Calculated properties

At the DFT-r2SCAN level, Al_Cu at the (111) CTB in Cu (copper) (Fm-3m, No. 225) shows a Bader charge of Al (on the site nearest the fault plane) of 1.74 e, a distance from Al to its nearest atom (on the site nearest the fault plane) of 2.541 Å, a Bader charge of Al (far from the fault) of 1.76 e, a distance from Al to its nearest atom (far from the fault) of 2.541 Å and a relaxation volume (far from the fault) of 2.6 Å³. According to DFT-HSE06, an asymmetric Σ3 (331)/(5 5 11) [1-10] tilt boundary in diamond-cubic silicon (remark: not checked against measurements) has a grain boundary energy of 0.451 J/m². According to ωB97M-V//ωB97X-D3(BJ), the gas-phase ion-pair formation e⁻ + InMe(acac) → In(acac)⁺ + CH3⁻ + e⁻ (acac: acetylacetonato) (remark: not checked against measurements) has a thermochemical threshold energy at 0 K of 8.52 eV. According to r2SCAN + T-matrix and Boltzmann transport, Hf on Ga's site in β-Ga2O3 (C2/m) (octahedral Ga site, charge +1, no free-carrier scattering, 1e20 defects/cm³, averaged over directions) (remark: this method missed its lab check on dopants that give free carriers; the defect's scattering is probably a little low) has a lattice thermal conductivity at 300 K (free paths limited by boundaries to 20 nm) of 5.38 W/(m K), a lattice thermal conductivity at 300 K (free paths limited by boundaries to 100 nm) of 8.16 W/(m K) and a lattice thermal conductivity at 300 K (free paths limited by boundaries to 1000 nm) of 11.9 W/(m K). According to PBEsol + Boltzmann transport with a constant mean free path, Ga (Cmce) (r2SCAN structure, axes a < c < b) (remark: the same calculation in r2SCAN missed its lab check; a component's sign depends on the scattering that is assumed; so anisotropic that a polycrystal's value can lie far from the mean) has an ordinary weak-field Hall coefficient at 295 K (negative if electron-like) (field along a) of -3.18 ×10⁻¹⁰ m³/C, an ordinary weak-field Hall coefficient at 295 K (negative if electron-like) (field along b) of 1.43 ×10⁻¹⁰ m³/C, an ordinary weak-field Hall coefficient at 295 K (negative if electron-like) (field along c) of 0.970 ×10⁻¹⁰ m³/C and an ordinary weak-field Hall coefficient at 295 K (negative if electron-like) (averaged over directions) of -0.260 ×10⁻¹⁰ m³/C. At the RPBE//rev-vdW-DF2 level, MoI* on Si-terminated t-MoSi₂(112) (remark: the same calculation in rev-vdW-DF2 missed its lab check) shows a formation energy (against Mo(s), HI(g) and H2(g)) of -1.53 eV. At the HSE06 on r2SCAN+rVV10 geometries level, zinc-blende-type AlN alloyed with Sc at a cation fraction of 25% (zero pressure, one Al₃₆Sc₁₂N₄₈ SQS) (remark: not checked against measurements) shows a highest filled level relative to the wurtzite phase's (aligned at the anions) of -0.23 eV and a lowest empty level relative to the wurtzite phase's (aligned at the anions) of -0.36 eV. At the DFT-PBEsol level, perovskite SrTiO₃ with 1 Ti replaced by Hf in a supercell of 4 formula units ((110) epitaxy on SrRuO₃, misfit fully accommodated elastically, film symmetry P1) (remark: not checked against measurements; for one orientation of the dopants) shows a lowest zone-center optical phonon (20-atom cell, no LO-TO splitting) of 42 cm-1 and a highest zone-center optical phonon (20-atom cell, no LO-TO splitting) of 849 cm-1. According to CCSD(T)//ωB97X-D3(BJ), Ru(CO)⁻ formation through loss of neutral PF₃ in DEA to gaseous Ru(CO)(PF₃) (remark: not checked against measurements; some of this molecule's thresholds have a large triples correction; a ground state's spin is unsure; spin-contaminated) has a thermochemical threshold energy at 0 K of 0.56 eV. At the RPBE//r2SCAN+rVV10 level, the reaction HCl(g) → HCl(surface, split or whole) on MgO(100) slab with 8.5 HCl per nm² adsorbed on its originally bare surface (1.41 nm² slab cell) (remark: not checked against measurements; a rebuilt layer, which a real surface needn't reach) shows a mean reaction energy (from zero up to this coverage) of -0.86 eV and a mean reaction energy (from 5.7 per nm² up to this coverage) of -1.09 eV. At the B2GP-PLYP-D3(BJ)//ωB97X-D3(BJ) level, SiH⁻ formation through loss of neutral NiPr₂ in DEA to gaseous SiH(NiPr₂) (remark: not checked against measurements) shows a thermochemical threshold energy at 0 K of 2.89 eV. According to DD-RSH-CAM, Ge-site Sc (Sc_Ge) in GeSi₃ (P-4m2, No. 115) (ordered alloy) (remark: a charge may not be stable; this method missed its lab check on levels) has an emission width at 300 K (electron capture at charge 0) of 0.23 eV. At the r2SCAN+rVV10 level, N₂O at the OH-terminated 4H-SiC(0001) surface, one OH per topmost Si (non-dissociative adsorption, θ = 1.02 nm⁻²) (remark: an idealized termination) shows a deformation energy of the surface of 0.02 eV, a deformation energy of the adsorbate of 0.00 eV, an interaction energy of the deformed adsorbate and surface of -0.25 eV, a nonlocal dispersion term of the adsorption energy of -0.13 eV, a zero-point energy change on adsorption of 0.02 eV and a highest harmonic wavenumber of the adsorbate of 2346 cm-1. According to r2SCAN+rVV10, wurtzite AlN with In on 8.33% of the cation sites ((0001) film at 0% biaxial strain, one quasi-random Al44In4N48 cell) (remark: not checked against measurements) has a lattice constant a of 3.138 Å and a lattice constant c of 5.036 Å. At the rev-vdW-DF2//r2SCAN+rVV10 level, the etch step HF(g) → F (on 1 Ti) + H (on 1 O) (HF splitting its H-F bond, starting over Ti and O) on clean anatase TiO₂ (101) slab (1.16 nm² slab cell) (remark: not checked against measurements) shows an activation barrier (from the adsorbed state) of 0.12 eV, a transition-state energy (relative to the separated reactants) of -0.45 eV and a reverse barrier of 0.59 eV. At the PBE0-D3(BJ) level, gaseous [BiI3]2 shows a shortest Bi-I distance (centre to ligand) of 2.813 Å, a longest Bi-I distance (centre to ligand) of 3.659 Å, an intrinsic atomic orbital charge on the central Bi of 0.69 e, a Bader charge on the central Bi of 1.09 e and a distance between the two central atoms of 4.182 Å. According to transition-state theory on optB88-vdW//r2SCAN+rVV10, bis(ethylbenzene)molybdenum adsorbed on a full inhibitor layer of (dimethylamino)trimethylsilane (bound by SiMe3(NMe2) → SiC5H14N* + ½ H2; 2.0 per nm²), less one molecule per cell, on bare (110) face of tungsten (in-plane cell area 1.48 nm²) (remark: not checked against measurements; a structure isn't fully relaxed; with estimated vibrations) has a Arrhenius activation energy of molecular desorption (250 °C) of 2.27 eV, a log10 of the rate constant of molecular desorption in s⁻¹ (150 °C) of -7.2, a log10 of the rate constant of molecular desorption in s⁻¹ (250 °C) of -2.0 and a log10 of the rate constant of molecular desorption in s⁻¹ (350 °C) of 1.5. At the ωB97X-D3(BJ) level, the gas-phase oxidative addition Ir(C2H4)Cp + H2O → IrH(C2H4)Cp(OH) shows an activation entropy at 298 K and 1 bar (from separated reactants, singlet path) of -157.4 J/(mol K) and a zero-point contribution to the activation enthalpy (from separated reactants, singlet path) of 2.6 kJ/mol. According to ωB97M-V/C-PCM//B3LYP-D4, the wet chemical oxidation of the Ga-As bond in GaAs (cluster model Ga(OH)₂(H₂O)-AsH₂) by aqueous H₂O₂ (reactants plus 4 explicit H2O, etchant conc. 1 M, multistep oxidative route) (remark: this method missed its lab check; probably too high, as this functional overestimates saddles with a long O-O bond; includes the metal's uptake of water; the metal may hold too few waters) has a Gibbs energy of the first transition state relative to the separated reactants (As-O forms, O-O breaks and 2 H transfers, 25 °C) of 109.9 kJ/mol. According to DFT-HSE06, Sb on Te's site in α-TeO2 (P41212) (remark: the host's gap may be too narrow; not checked against measurements) has a transition level above valence band (+1/-1) of 1.15 eV and a transition level below conduction band (+1/-1) of 3.06 eV. According to PBEsol ΔSCF on r2SCAN geometries, an O atom (bonded to 2 Zr at 2.10 to 2.13 Å and 2 Hf at 2.15 to 2.35 Å; 4.4 Å into the orthorhombic Hf0.5Zr0.5O2 from the electrode's outer plane that the polarization points away from) in a stack of orthorhombic-phase Hf₀.₅Zr₀.₅O₂ layer contacted on both sides by tungsten (001) (remark: atoms' shifts narrowly missed their lab check; one small model of the interface; the shift's zero is unsure by a few tenths of an eV) has a core-level O 1s binding-energy shift (relative to the mean line 3 to 5.5 Å from the metal in the orthorhombic Hf0.5Zr0.5O2) of 0.48 eV, an initial-state part of the O 1s shift (relative to the mean line 3 to 5.5 Å from the metal in the orthorhombic Hf0.5Zr0.5O2) of 0.36 eV and a final-state (screening) part of the O 1s shift (relative to the mean line 3 to 5.5 Å from the metal in the orthorhombic Hf0.5Zr0.5O2) of 0.12 eV. According to DFT-PBEsol, Al diffusion along the coincidence interface of Cu(111) with N-terminated TiN(111) (matched at 4:3 surface cells, rotated by 30°, TiN strained by -2.4% and -2.4%) (remark: the same calculation in r2SCAN missed its lab check; an idealized interface) has an activation energy including any defect formation (along [-101]) of 1.09 eV, an activation energy including any defect formation (along [1-21]) of 1.09 eV, an activation energy in the easiest direction minus the bulk's of -0.89 eV and an activation energy in the easiest direction minus the bulk's, plus the segregation energy of -1.52 eV. According to HSE06 on r2SCAN geometries, an In atom (bonded to 5 O and 1 H; to 5 O without the defect; 2.08 Å from the defect) at an O vacancy holding two H (charge 0; as two H on metals; the missing O was bonded to 3 In and 1 Zn; nearest metals In at 1.9 Å, In at 2.5 Å, In at 2.5 Å, Zn at 2.6 Å and In at 3.6 Å) in amorphous phase of In-Ga-Zn-O with 5:1:3 cation stoichiometry (remark: such values missed their lab check, which had only other elements; a learned potential made the glass) has a quadrupole coupling C_Q of ¹¹⁵In of -290 MHz. At the RPBE + Boltzmann transport level, CsCl-type AuMg (remark: the same calculation in r2SCAN missed its lab check) shows an electron mean free path at 295 K, as ρλ over the phonon-limited resistivity of 14.9 nm and a current-weighted electron mean free path at 295 K of 15.5 nm.